DFT results

According to r2SCAN, Ba3Sr3SnGeO2 (space group R-3m) (remark: doubtful: the cell and its end members may not have kept one structure) has an energy of mixing from Ba3Sr3Sn2O2 and Ba3Sr3Ge2O2 in the R-3m structure of 3.434 meV/atom.